Simulation summary

* zinc(II) sulfide (Cm), neutral Zn vacancy (site 1 of 5), 30-atom cell, S-rich growth conditions: r2SCAN (remark: doubtful: it includes the strain energy of another functional's geometry) E_form 2.6 eV
* InGa3Se4 (P3m1), neutral Se interstitial, 32-atom supercell, referenced to the pure elements: PBE+D3(BJ) E_form 0.5 eV
* CuAu-ordered AgInSe2 (P-4m2), neutral Ag-on-In antisite, 32-atom cell, from the pure elements: SevenNet-l3i5+D3(BJ) (machine-learned potential) E_form 2.2 eV
* GaAl2PAs2 (Cm), neutral Al vacancy (next to 2 As and 2 P), 36-atom supercell, referenced to the pure elements: PBEsol (remark: doubtful) E_form 4.4 eV
* GaAl7As4Sb4 (P1), neutral As on the Sb site (site 2 of 4), 32-atom supercell, referenced to the pure elements: PBEsol (remark: doubtful: it relaxed to a cell whose proportions differ from the given one's by over 8%) E_form -0.6 eV
* TeSe (P2), neutral interstitial Cu, 24-atom cell, Se-rich growth conditions: r2SCAN+D3(BJ) E_form 0.7 eV
* Pt5AgCu3Al3 (P2/m), neutral Cu-on-Al antisite (next to 4 Cu and 8 Pt), 24-atom cell, from the pure elements: PET-MAD-S 1.6 (machine-learned potential) E_form 1.7 eV
* InAl5 (C2/m), neutral Al vacancy (site 1 of 3), 36-atom cell, In-rich growth conditions: revTPSS (remark: doubtful: it includes the strain energy of another functional's geometry) E_form 0.8 eV
* TaWS2Se2 (P3m1), neutral S vacancy (next to 3 Ta), 24-atom supercell, referenced to the pure elements: r2SCAN (remark: doubtful: it includes the strain energy of another functional's geometry) E_form 3.1 eV
* SiGe (Cm), neutral Si interstitial, 36-atom cell, Si-rich growth conditions: PET-OMat-S (machine-learned potential) E_form 3.3 eV
* In6PAs5 (Cm), neutral In vacancy (site 3 of 6), 36-atom cell, from the pure elements: PBEsol E_form 3.2 eV
* Zn2SeS (P-4m2), neutral S on the Se site, 32-atom supercell, referenced to the pure elements: PBE+D3(BJ) (remark: doubtful: it includes the strain energy of another functional's geometry) E_form -0.4 eV